| compound | space group | functional | result |
|---|---|---|---|
| Sr₂MnRhO₆ | I4/m, no. 87 | r2SCAN+U | resistivity–mean free path product along the worst axis 26.9 ×10⁻¹⁶ Ω m²; degree of spin polarization of the current -31 % |
| VCrRh₂ | P4/mmm, no. 123 | r2SCAN | resistivity–mean free path product along the worst axis 11.7 ×10⁻¹⁶ Ω m² |
| La₅Cu₄Zn | P4/mmm, no. 123 | r2SCAN | resistivity–mean free path product along the worst axis 16.8 ×10⁻¹⁶ Ω m² |
| MgIrSb | Pnma, no. 62 | r2SCAN | resistivity–mean free path product along the worst axis 19.7 ×10⁻¹⁶ Ω m² |
| MnCo₃ | I4/mmm, no. 139 | r2SCAN | resistivity–mean free path product along the worst axis 12.5 ×10⁻¹⁶ Ω m²; degree of spin polarization of the current 72 % |
| YMg2Rh3 | P-3m1 | r2SCAN | resistivity–mean free path product along the worst axis 14.0 ×10⁻¹⁶ Ω m² |
| Ba₂SrCaPd | P4/mmm, no. 123 | r2SCAN | resistivity–mean free path product along the worst axis 33.7 ×10⁻¹⁶ Ω m² |
| BaPt₄Zn₆ | P-6m2, no. 187 | r2SCAN | resistivity–mean free path product along the worst axis 25.6 ×10⁻¹⁶ Ω m² |
| Zr₃RuAl₃Si₂ | P-62m, no. 189 | r2SCAN | resistivity–mean free path product along the worst axis 29.0 ×10⁻¹⁶ Ω m²; degree of spin polarization of the current -6 % |
| Pd4Cu4Au | I4/mmm | r2SCAN | resistivity–mean free path product along the worst axis 9.60 ×10⁻¹⁶ Ω m² |
| Sr4Ir2Zn3 | C2/m | r2SCAN | resistivity–mean free path product along the worst axis 39.5 ×10⁻¹⁶ Ω m² |
| La₄CuGa₃ | P4/mmm, no. 123 | r2SCAN | resistivity–mean free path product along the worst axis 24.5 ×10⁻¹⁶ Ω m² |